DFT results

hydroxylated monoclinic ZrO2(-111), with 4.5 bridging OH per nm², surface Zr atom (bonded to 6 O, and to Cl of the adsorbate; 1.6 Å below the adsorbate-free surface's top heavy atom; one of 2 alike) beside intact adsorbed Cl2, coverage 0.75 per nm² / HSE06 ΔSCF on r2SCAN+rVV10 geometries (remark: its lab check passed, but had no case like this; at best metastable, as a reacted form is lower; a bond of the surface opens; less sure for a transition metal in a compound) / Zr 3d5/2 BE shift from the substrate signal: -0.24 eV